DFT results

HfPt₃S₃Se₃Te₂, nanosheet; WC (remark: doubtful: it includes the strain energy of another functional's geometry); ΔE_mix vs. isostructural 2D HfPt₃S₃Se₅ and 2D HfPt₃S₃Te₅: 4.790 meV atom⁻¹
HfPt₃S₃Se₂Te₃, nanosheet; CHGNet 0.3.0 (machine-learned potential); ΔE_mix vs. isostructural 2D HfPt₃S₃Se₅ and 2D HfPt₃S₃Te₅: -18.52 meV atom⁻¹
HfPt₃S₃SeTe₄, nanosheet; DFT-PBE (remark: doubtful: it includes the strain energy of another functional's geometry); ΔE_mix vs. isostructural 2D HfPt₃S₃Se₅ and 2D HfPt₃S₃Te₅: 9.189 meV atom⁻¹